Calculated properties

| Crystal | Symmetry | Method | Volume [Å³ per atom] |
|---|---|---|---|
| orthorhombic CsZnInTe3 | Amm2, no. 38 | r2SCAN | 38.2 |